Simulation summary

compound  space group  case  method  remark  result
Ir  No. 225  stretched along [111] with all other stress components relaxed to a constant 2 GPa hydrostatic tension, stress and strain in excess of their hydrostatic values  DFT (r2SCAN)  past the first instability in r2SCAN  stiffness of the softest long-wavelength acoustic wave (at 7.5% tensile strain) 111.4 GPa; stiffness of the softest long-wavelength acoustic wave (at 12.5% tensile strain) 44.7 GPa
Al  No. 225  compressive loading in the [100] direction, uniaxial stress state  DFT (r2SCAN)  -  stiffness of the softest long-wavelength acoustic wave (at 10% compressive strain) 14.7 GPa